Simulation summary

Formula  Space group  System  Method  Remark  Result
NdPd2Sn2  I4/mmm  -1% uniaxial strain along [100]  PBEsol  doubtful  electronic density of states near the Fermi level (within about 0.2 eV) 2.078 states/eV per atom; spin polarization near the Fermi level 68.15 %
tetragonal Fe3Ir  P4/mmm, #123  -  PBEsol  -  electronic density of states near the Fermi level (within about 0.2 eV) 0.761 states/eV per atom; Fermi-surface average of vF 3.131 10⁵ m/s; spin polarization near the Fermi level -0.10 %; Hill shear modulus 101.7 GPa; isotropic Young's modulus in the Voigt–Reuss–Hill (VRH) scheme 265.2 GPa; elastic stiffness coefficient c11 396.4 GPa